First-principles data

When monoclinic GaAlPtAg₃ (No. 6) is calculated with HSE06 hybrid DFT (remark: doubtful: it includes the strain energy of another functional's geometry), the ΔEf is -0.28 eV atom⁻¹.
When a neutral C-on-Si antisite defect (C_Si) (site 5 of 5) in trigonal Si₅C₃ (No. 156) (simulation box of 32 atoms) is calculated with r2SCAN meta-GGA, the average DOS within approximately ±0.4 eV of the Fermi level is 0.127 states/eV per atom.